Simulation summary

| Formula | Symmetry | Method | Average nearest-neighbor distance at the 6-coordinate Dy site [Å] |
|---|---|---|---|
| DyIBr | P21/m | rVV10 | 3.064 |